Computed values

compound & space group & system & functional & remark & calculated band gap [eV] & experiment \\
\hline
CaAg₂SnS₄ & I-42m & - & r²SCAN+D3(BJ)-ATM & - & 1.4 & - \\
Zr₂Ni₂Li & P4/mbm & - & r²SCAN+rVV10 & - & 0.0 & - \\
ordered InAs₀.₈Sb₀.₂ & I-4 & - & r²SCAN-L & - & 0.0 & - \\
CaIrFeGe₂ & I-4m2 & - & HSE & - & 0.0 & - \\
AlB2-type VB₂(10-11) slab & - & 15.6 Å thick & HSE & - & 0.0 & bulk VB2 (P6/mmm): band gap 0 eV (a metal, no gap) \\
Ru₂Co₃ & - & thin film exposing the (100) face, ≈11-Å-thick layer, film plane {211} in the underlying cubic frame, outermost Ru exchanged for Fe & HSE & - & 0.0 & - \\
cubic LiI(110) slab & - & 8.4 Å thick & sX-LDA & - & 4.2 & bulk LiI (Fm-3m): band gap 6.0 eV \\
Ba₂CN₂I₂(010) slab & C2/m & 11.9 Å thick & r²SCAN & doubtful: the cells may differ in a second way, such as a distortion that only some of them made, so their differences needn't come from the stated change & 3.6 & - \\
AgZn₂AlSe₄ & I-42m & - & PBEsol+D3(BJ) & - & 1.0 & - \\
MgZr₃N₄(100) slab & I4/mmm & 11.3 Å thick & HSE & - & 0.0 & - \\
Cs3Rb2CuSb2 & R-3m & (11-20) surface, 12.5 Å film & GGA-PBEsol & - & 0.4 & - \\
CaNi4Sb2 & I4/mcm & (101) surface, 13.5 Å film & r²SCAN-L & - & 0.0 & - \\
Hg₃CdS₂Te₂ & Cm & - & HSE & - & 0.0 & - \\
Mg3Y3PtSi2 & P-62m & (10-10) surface, 18.6 Å film & HSE & - & 0.0 & - \\
SrCu₂In₅(010) slab & C2/m & 7.8 Å thick & HSE & - & 0.0 & - \\
Pd₃In₂Sb & Cmcm & - & SOGGA & - & 0.0 & - \\